{"formula": "CsKTeCl₄I₂", "sg": "I-4m2", "xc": "LDA", "remark": "doubtful: it includes the strain energy of another functional's geometry", "mixing energy relative to Cs₂TeCl₄I₂ and K₂TeCl₄I₂ in the I4/mmm structure [meV/atom]": 4.705}